triclinic C10H12N2O2 (No. 2); r²SCAN+rVV10; bulk modulus 14 GPa